Simulation summary

r2SCAN+D3(BJ) predicts that a 2D form of monoclinic hafnium pentatelluride (Cm) (1 ML) has an E_form of -0.37 eV per atom.
r2SCAN predicts that tetragonal Sr2Au4InSi3 (strontium gold indium silicide) (P-4m2) has an E_form of -0.53 eV per atom.
BEEF-vdW gives tetragonal LaOPZn (P4/nmm) (remark: doubtful: it includes the strain energy of another functional's geometry) an E_form of -1.93 eV per atom.
PBEsol gives monoclinic B2Ba2CaSe6 (C2/m) an E_form of -1.14 eV per atom.
r2SCAN+SOC gives monoclinic intermetallic Ta3W2Mo (P2/m) (remark: doubtful: it includes the strain energy of another functional's geometry) an E_form of -0.06 eV per atom.
r2SCAN predicts that ScZnIn (P63mc) has an E_form of -0.49 eV per atom.
vdW-DF2 gives cubic Mg2Rh6C (magnesium rhodium carbide) (Fm-3m) (remark: doubtful: it includes the strain energy of another functional's geometry) an E_form of -0.24 eV per atom.
PBEsol predicts that orthorhombic intermetallic SrPd2Al (Pmmn) has an E_form of -0.73 eV per atom.